formula, space group, case, method, strain normal to the (0001) plane [%]
ordered Si0.5Sn0.5, "P3m1, No. 156", -0.5% biaxial strain in the (0001) plane, PBE, 0.191